Calculated properties

Compound, Space group, Case, Theory, Maximum host-atom displacement Δr_max [angstrom]
InB5N4As2, Cm, "neutral B vacancy (site 3 of 5), 36-atom cell", r2SCAN, 0.324
SrMn2F6, P-31m, "neutral interstitial Li, supercell of 27 atoms", r2SCAN, 0.211